First-principles data

Calculations on RbNdO2 (R-3m) with r2SCAN meta-GGA yield a strongest IR peak position of 210 cm-1, an IR intensity of the most intense mode of 2127 km/mol, an IR intensity summed over all modes of 2739 km/mol and an ω_LO,max of 483 cm-1.
With r2SCAN meta-GGA, we obtain for Na10SrSn12 (I-43m) a strongest IR peak position of 150 cm-1, an IR intensity of the most intense mode of 1478 km/mol, an IR intensity summed over all modes of 3412 km/mol and an ω_LO,max of 168 cm-1.
With r2SCAN meta-GGA, we obtain for Ag3AsSe3 (R3c) a strongest IR peak position of 227 cm-1, an IR intensity of the most intense mode of 243 km/mol, an IR intensity summed over all modes of 516 km/mol and an ω_LO,max of 244 cm-1.
With r2SCAN meta-GGA, we obtain for MgZnO2 (R-3m) a strongest IR peak position of 356 cm-1, an IR intensity of the most intense mode of 1431 km/mol, an IR intensity summed over all modes of 2491 km/mol and an ω_LO,max of 657 cm-1.
Calculations on SrCu4TiO(PO4)4 (P42_12) with r2SCAN and HSE06 yield a strongest IR peak position of 1026 cm-1, an IR intensity of the most intense mode of 5191 km/mol, an IR intensity summed over all modes of 21063 km/mol and an ω_LO,max of 1196 cm-1.
With r2SCAN+rVV10 and r2SCAN, we obtain for AgInP2Se6 (P-31c) a strongest IR peak position of 427 cm-1, an IR intensity of the most intense mode of 1156 km/mol, an IR intensity summed over all modes of 1970 km/mol and an ω_LO,max of 446 cm-1.
Calculations on NaPr2(SO4)2F3 (C2/c) with r2SCAN meta-GGA yield a strongest IR peak position of 1069 cm-1, an IR intensity of the most intense mode of 1698 km/mol, an IR intensity summed over all modes of 8934 km/mol and an ω_LO,max of 1240 cm-1.
Calculations on Ca2HfZrO6 (P21/c) with r2SCAN meta-GGA yield a strongest IR peak position of 267 cm-1, an IR intensity of the most intense mode of 1320 km/mol, an IR intensity summed over all modes of 11664 km/mol and an ω_LO,max of 723 cm-1.
Calculations on Sr3Mg2Cu2P4 (P-3m1) with r2SCAN meta-GGA yield a strongest IR peak position of 336 cm-1, an IR intensity of the most intense mode of 1446 km/mol, an IR intensity summed over all modes of 4519 km/mol and an ω_LO,max of 370 cm-1.
Calculations on Ag2CdSiTe2Se2 (Fmm2) with r2SCAN+rVV10 and r2SCAN yield a strongest IR peak position of 365 cm-1, an IR intensity of the most intense mode of 402 km/mol, an IR intensity summed over all modes of 1443 km/mol and an ω_LO,max of 390 cm-1.
Calculations on Ag2NiScF7 (Imm2) with r2SCAN+U and HSE06 yield a strongest IR peak position of 484 cm-1, an IR intensity of the most intense mode of 553 km/mol, an IR intensity summed over all modes of 3104 km/mol and an ω_LO,max of 593 cm-1.
Calculations on kieserite-type MgSeO4·H2O with r2SCAN meta-GGA yield a strongest IR peak position of 3281 cm-1, an IR intensity of the most intense mode of 2676 km/mol, an IR intensity summed over all modes of 6859 km/mol and an ω_LO,max of 3360 cm-1.
Calculations on Fe2ScSnO6 (P1) with r2SCAN+U and HSE06 yield a strongest IR peak position of 278 cm-1, an IR intensity of the most intense mode of 1400 km/mol, an IR intensity summed over all modes of 9041 km/mol and an ω_LO,max of 701 cm-1.
Calculations on YGaS3 (Ama2) with r2SCAN+rVV10 and r2SCAN yield a strongest IR peak position of 236 cm-1, an IR intensity of the most intense mode of 402 km/mol, an IR intensity summed over all modes of 2040 km/mol and an ω_LO,max of 428 cm-1.
With r2SCAN+U and HSE06, we obtain for Sr4LaMn5O13 (Pm) a strongest IR peak position of 590 cm-1, an IR intensity of the most intense mode of 2539 km/mol, an IR intensity summed over all modes of 22355 km/mol and an ω_LO,max of 768 cm-1.
With r2SCAN+rVV10 and HSE06, we obtain for K2CoS2 (Ibam) a strongest IR peak position of 270 cm-1, an IR intensity of the most intense mode of 428 km/mol, an IR intensity summed over all modes of 986 km/mol and an ω_LO,max of 337 cm-1.
Calculations on YZr4O9 (P1) with r2SCAN and PBEsol+U yield a strongest IR peak position of 383 cm-1, an IR intensity of the most intense mode of 2141 km/mol, an IR intensity summed over all modes of 16917 km/mol and an ω_LO,max of 677 cm-1.
With r2SCAN+rVV10 and r2SCAN, we obtain for B1 CsCl a strongest IR peak position of 110 cm-1, an IR intensity of the most intense mode of 160 km/mol, an IR intensity summed over all modes of 160 km/mol and an ω_LO,max of 161 cm-1. Measurements on CsCl (CsCl type, Pm-3m) find a zone-centre LO phonon of 165 cm⁻¹ (infrared reflectivity oscillator fit).
With r2SCAN meta-GGA, we obtain for BaSrBiSbO6 (R3) a strongest IR peak position of 322 cm-1, an IR intensity of the most intense mode of 2288 km/mol, an IR intensity summed over all modes of 10306 km/mol and an ω_LO,max of 681 cm-1.
Calculations on La2MgZrO6 (P21/c) with r2SCAN meta-GGA yield a strongest IR peak position of 155 cm-1, an IR intensity of the most intense mode of 886 km/mol, an IR intensity summed over all modes of 9835 km/mol and an ω_LO,max of 647 cm-1.
With r2SCAN meta-GGA, we obtain for In2F3 (C2/m) a strongest IR peak position of 260 cm-1, an IR intensity of the most intense mode of 331 km/mol, an IR intensity summed over all modes of 1767 km/mol and an ω_LO,max of 419 cm-1.
Calculations on V2O5 (P2_1/c) with r2SCAN+rVV10 and r2SCAN yield a strongest IR peak position of 717 cm-1, an IR intensity of the most intense mode of 3257 km/mol, an IR intensity summed over all modes of 13029 km/mol and an ω_LO,max of 1039 cm-1.
With r2SCAN+rVV10 and r2SCAN, we obtain for Sb2S3 (R-3m) a strongest IR peak position of 77 cm-1, an IR intensity of the most intense mode of 5658 km/mol, an IR intensity summed over all modes of 6003 km/mol and an ω_LO,max of 275 cm-1.
With r2SCAN+rVV10 and r2SCAN, we obtain for Ba2BiAlTe5 (Cmc21) a strongest IR peak position of 231 cm-1, an IR intensity of the most intense mode of 341 km/mol, an IR intensity summed over all modes of 2103 km/mol and an ω_LO,max of 342 cm-1.
Calculations on BaCa6O(PO4)4 (R-3m) with r2SCAN meta-GGA yield a strongest IR peak position of 1033 cm-1, an IR intensity of the most intense mode of 4427 km/mol, an IR intensity summed over all modes of 18111 km/mol and an ω_LO,max of 1137 cm-1.
With r2SCAN meta-GGA, we obtain for ErPO4 (I4_1/amd) a strongest IR peak position of 992 cm-1, an IR intensity of the most intense mode of 2142 km/mol, an IR intensity summed over all modes of 4680 km/mol and an ω_LO,max of 1191 cm-1.
Calculations on TlScSe2 (R-3m) with r2SCAN+rVV10 and r2SCAN yield a strongest IR peak position of 182 cm-1, an IR intensity of the most intense mode of 1299 km/mol, an IR intensity summed over all modes of 1780 km/mol and an ω_LO,max of 296 cm-1.
With r2SCAN+U+rVV10 and PBEsol+U, we obtain for Ni(SO4)2 (C2/m) a strongest IR peak position of 558 cm-1, an IR intensity of the most intense mode of 3574 km/mol, an IR intensity summed over all modes of 11726 km/mol and an ω_LO,max of 1287 cm-1.
Calculations on Al2CS (P-4m2) with r2SCAN meta-GGA yield a strongest IR peak position of 715 cm-1, an IR intensity of the most intense mode of 2007 km/mol, an IR intensity summed over all modes of 3839 km/mol and an ω_LO,max of 809 cm-1.
Calculations on ScTaO4 (Pnc2) with r2SCAN meta-GGA yield a strongest IR peak position of 283 cm-1, an IR intensity of the most intense mode of 1222 km/mol, an IR intensity summed over all modes of 8501 km/mol and an ω_LO,max of 812 cm-1.
Calculations on BaZnSi3O8 (P-1) with r2SCAN meta-GGA yield a strongest IR peak position of 973 cm-1, an IR intensity of the most intense mode of 1182 km/mol, an IR intensity summed over all modes of 8855 km/mol and an ω_LO,max of 1179 cm-1.
With r2SCAN+rVV10 and r2SCAN, we obtain for TeF4 (P212121) a strongest IR peak position of 167 cm-1, an IR intensity of the most intense mode of 198 km/mol, an IR intensity summed over all modes of 1756 km/mol and an ω_LO,max of 680 cm-1.